{"compound": "As substituting for Si at the Σ9 (221)[1-10] symmetric tilt grain boundary in diamond-cubic Si", "system": "substitutional on Si, 0.3 Å off the boundary plane, supercell charge 0, area per solute 1.33 nm²", "method": "DFT (r2SCAN)", "remark": "not checked against measurements; a carrier is delocalized, so it depends on the cell's size", "ΔE_seg (bulk Si substitutional reference, negative = exothermic segregation) [eV]": -0.11}
{"compound": "amorphous 1:1:4 indium-gallium-zinc oxide", "system": "O vacancy (charge +1; the missing O was bonded to 4 Zn; nearest metals Zn at 1.8 Å, Zn at 2.1 Å, Zn at 3.1 Å, Zn at 3.2 Å and In at 3.4 Å)", "method": "HSE06 on r2SCAN geometries", "remark": "not checked against measurements; a learned potential made the glass; it may ionize in a larger cell; this form is never the stable one in HSE06", "RMS field spread σ_B of the whole In, Ga and H EPR hyperfine pattern about its center of gravity [mT]": 11.6, "rms EPR linewidth ΔB_rms (whole pattern, In, Ga and H hyperfine structure, top-contributing nucleus left out) [mT]": 3.9, "spin delocalization (participation ratio, fraction of the ~160-atom cell)": 0.047}
{"compound": "aqueous cleavage of the Si-Si bond of SiH(OSiH3)2-SiH3 (a cluster model of silicon's native oxide) by F⁻ with NH4⁺", "system": "microsolvated by 3 additional H2O, c(preassociated etchant) = 1 mol/L, associative path", "method": "LC-ωPBE-D3(BJ)/SMD//B3LYP-D4", "remark": "this method missed its lab check; B3LYP-D4 and ωB97M-V disagree, so the saddle may be misplaced", "ΔG‡(25 °C, largest rise from reactants or any earlier minimum) [kJ/mol]": 71.9, "log10(k_Eyring/s⁻¹) per bond at 25 °C with 1 mol/L pre-associated etchant": 0.2}
{"compound": "gaseous Co(CO)(NO)(thf)", "system": "name: carbonyl(nitrosyl)(tetrahydrofuran)cobalt", "method": "binary-encounter-Bethe (BEB) theory on Hartree-Fock orbitals with an ωB97M-V threshold", "remark": "not checked against measurements; its ionization threshold is unsure; Hartree-Fock's electronic state differs from DFT's, so it's rougher; spin-contaminated", "k_ion (Maxwellian electrons, k_BT = 2 eV) [m³/s]": 6.7e-16, "k_ion (Maxwellian electrons, k_BT = 3 eV) [m³/s]": 3.7e-15, "k_ion (Maxwellian electrons, k_BT = 5 eV) [m³/s]": 2e-14, "k_ion (Maxwellian electrons, k_BT = 10 eV) [m³/s]": 1.1e-13}
{"compound": "(111) face of bare gold", "system": "ordered monolayer of the carboxylic acid C11H5F17O2 (R-COOH → RCOO* + ½ H2, R = 1H,1H,2H,2H-perfluorodecyl), 3.43 molecules/nm², 1 per cell", "method": "r2SCAN+rVV10 on rev-vdW-DF2 geometries", "remark": "this kind of calculation missed its lab check; such changes were mostly too negative; without the herringbone reconstruction", "overlayer-induced change in work function ΔW [eV]": 1.18}
{"compound": "Sn diffusion along the coincidence interface of Mo(001) with TiN(001)", "system": "matched at 8:9 surface cells, rotated by 45°, TiN strained by -0.7% and -0.7%", "method": "RPBE", "remark": "the same calculation in r2SCAN missed its lab check; an idealized interface", "migration energy of the Sn–vacancy pair on Mo sites along [010] [eV]": 2.44, "migration energy of the Sn–vacancy pair on Mo sites along [1̄00] [eV]": 2.44, "E_m of the Sn interstitial/interstitialcy along [010] [eV]": 2.10, "E_m of the Sn interstitial/interstitialcy along [1̄00] [eV]": 2.10}
{"compound": "hydroxylated monoclinic ZrO2(-111), with 4.5 bridging OH per nm²", "system": "surface O atom (bonded to Zr, and to Hf of the adsorbate; 0.7 Å above the adsorbate-free surface's top heavy atom; one of 2 alike) beside the adsorbed product of the step O-H* + O-HfCl3* → (O)2HfCl2* + HCl (earlier: HfCl4 binds at O-H and loses Cl as HCl), coverage 0.75 per nm²", "method": "HSE06 ΔSCF on r2SCAN+rVV10 geometries", "remark": "its lab check passed, but had no case like this; the product may have lower forms", "O 1s core ionization energy (relative to the vacuum level of the surface with no adsorbate, calibrated using one experimental peak) [eV]": 533.19, "O 1s CLS relative to the substrate component [eV]": -1.44}
{"compound": "HCOOH(ads) → COOH(ads) + H(ads) on Mo(110) at a PF₃ precoverage of 3.6 nm⁻²", "system": "periodic surface cell of 1.12 square nanometres", "method": "r2SCAN+rVV10//rev-vdW-DF2", "remark": "not checked against measurements", "reaction energy with each species adsorbed separately [eV]": -0.42}
{"compound": "gaseous LaH2(OH)", "system": "name: dihydrido(hydroxo)lanthanum", "method": "binary-encounter-Bethe (BEB) theory on G0W0 levels//ωB97X-D3(BJ)", "remark": "not checked against measurements", "k_ion (Maxwellian electrons, k_BT = 2 eV) [m³/s]": 8.4e-16, "k_ion (Maxwellian electrons, k_BT = 3 eV) [m³/s]": 4.9e-15, "k_ion (Maxwellian electrons, k_BT = 5 eV) [m³/s]": 2.3e-14, "k_ion (Maxwellian electrons, k_BT = 10 eV) [m³/s]": 9.1e-14}
{"compound": "RuAl (ruthenium aluminide)", "space_group": "Pm3̄m", "system": "point defect Os_{Al}", "method": "DFT (r2SCAN)", "Bader charge on Os [e]": -0.22, "atomic magnetic moment of osmium [Bohr magnetons]": 0.91, "V_rel [Å^3]": 2.5, "nearest Os–Ru separation [Å]": 2.59, "nearest Os–Al separation [Å]": 3.00}
{"compound": "the reaction CHCHCCHCCH* + O* → CHCHCCHCC* + OH* on Ir(100)", "method": "harmonic transition-state theory on rev-vdW-DF2", "remark": "this method missed its lab check on barriers", "common logarithm of the rate constant of the forward reaction in s⁻¹ per site, at 200 °C and unit coverages": 1.8, "common logarithm of the rate constant of the forward reaction in s⁻¹ per site, at 300 °C and unit coverages": 3.8, "common logarithm of the rate constant of the forward reaction in s⁻¹ per site, at 400 °C and unit coverages": 5.2, "lg(k_rev/s⁻¹) at 300 °C, site-normalised, unit coverages": 5.0}
{"compound": "cubic BAs", "space_group": "F-43m", "system": "Sr on B's site", "method": "G₀W₀@r2SCAN + r2SCAN relaxation energies", "remark": "not converged with the cell's size; not checked against measurements", "(1+/0) CTL above the VBM [eV]": 0.52, "(0/1-) CTL above the VBM [eV]": 1.10}
{"compound": "gas-phase ligand-exchange reaction RuF₅ + GeH₄ → RuHF₄ + GeH₃F", "method": "PW6B95-D3(BJ)//ωB97X-D3(BJ)", "remark": "not checked against measurements", "Δ‡H at 298 K (quartet path, vs. separated reactants) [kJ/mol]": -42.5}
{"compound": "the reaction Ru(dmbd)(CO)3* → Ru(dmbd)(CO)2* + CO* on Ru(0001) precovered with 7.5 CO per nm²", "system": "1.59 nm² cell, dmbd: 2,3-dimethylbutadiene", "method": "r2SCAN+rVV10//rev-vdW-DF2", "remark": "the same calculation in rev-vdW-DF2 missed its lab check on clean surfaces' barriers", "E_a from the adsorbed reactant [eV]": 0.21, "E_TS relative to the gas-phase reactant [eV]": -3.72, "coverage-induced shift of the transition-state energy from its clean-surface value, both relative to the gas phase [eV]": 0.50}
{"compound": "corundum-type gallium(III) oxide", "system": "point defect Alᵢ, in the q = +3 charge state", "method": "DFT (PBEsol)", "minimum principal value of the onsite force-constant tensor Φ_ii of the aluminum atom [eV/Å²]": 18.3, "Al self-force constant in the principal direction of intermediate stiffness [eV/Å²]": 18.3, "on-site force constant of Al along the stiffest direction [eV/Å²]": 31.2}
{"compound": "amorphous HfO2 with 6.7 OH per nm²", "system": "C atom (bonded to 3 H and B; one of 3 alike) of intact adsorbed BMe3, coverage 0.84 per nm²", "method": "HSE06 ΔSCF on r2SCAN+rVV10 geometries", "remark": "its lab check passed, but had no case like this; one small patch, and a learned potential made the glass", "C 1s core ionization energy (relative to the vacuum level of the surface with no adsorbate, calibrated using one experimental peak) [eV]": 287.49}